Calculated properties

Task: estimate the HSE06 result for Ni7UO2(BO4)2(BO3)2 (Pnnm).
Answer: sizes of the largest moments within atomic spheres (Ni) 1.70 μB and sizes of the largest moments within atomic spheres (O) 0.13 μB

Q: What does HSE06 give for La3Ti2O7 (Fmmm)?
A: The sizes of the largest moments within atomic spheres (Ti) is 0.61 μB.

Task: estimate the HSE06 result for Mn5Si4O14 (P-1).
Answer: sizes of the largest moments within atomic spheres (Mn) 4.15 μB

Task: estimate the HSE06 result for Ra2CoB6O12 (R-3).
Answer: sizes of the largest moments within atomic spheres (Co) 2.69 μB

Q: What does HSE06 give for Cs2PdAs (Cmcm)?
A: The sizes of the largest moments within atomic spheres (Pd) is 0.19 μB and the sizes of the largest moments within atomic spheres (As) is 0.14 μB.

Q: What does HSE06 give for C30H16Cl2CuN4O4 (P-1)?
A: The sizes of the largest moments within atomic spheres (Cu) is 0.68 μB.

Q: What does HSE06 give for TlCo2SbCl8 (C2/m)?
A: The sizes of the largest moments within atomic spheres (Co) is 2.58 μB.

Q: What does HSE06 give for CuCdSnO4 (Imma)?
A: The sizes of the largest moments within atomic spheres (Cu) is 0.75 μB and the sizes of the largest moments within atomic spheres (O) is 0.12 μB.

Task: estimate the HSE06 result for Li4VI6F (Cm).
Answer: sizes of the largest moments within atomic spheres (V) 1.97 μB

Q: What does HSE06 give for CsAg2HfF8 (C2/m)?
A: The sizes of the largest moments within atomic spheres (Ag) is 0.30 μB and the sizes of the largest moments within atomic spheres (F) is 0.16 μB.

Q: What does HSE06 give for NaCa2PbCl8 (P2/m)?
A: The sizes of the largest moments within atomic spheres (Pb) is 0.19 μB and the sizes of the largest moments within atomic spheres (Cl) is 0.12 μB.

Task: estimate the HSE06 result for FeAl2(PO4)3 (P1).
Answer: sizes of the largest moments within atomic spheres (Fe) 3.90 μB and sizes of the largest moments within atomic spheres (O) 0.11 μB

Task: estimate the HSE06 result for BaMnSi3O9 (P-6c2).
Answer: sizes of the largest moments within atomic spheres (Mn) 2.60 μB

Q: What does HSE06 give for Na(O2)4 (R-3m)?
A: The sizes of the largest moments within atomic spheres (O) is 0.55 μB.

Task: estimate the HSE06 result for TlFe2Br8 (C2/m).
Answer: sizes of the largest moments within atomic spheres (Fe) 3.87 μB, sizes of the largest moments within atomic spheres (Tl) 0.22 μB and sizes of the largest moments within atomic spheres (Br) 0.16 μB

Q: What does HSE06 give for Na4Y3TiS8 (R-3m)?
A: The sizes of the largest moments within atomic spheres (Ti) is 0.85 μB.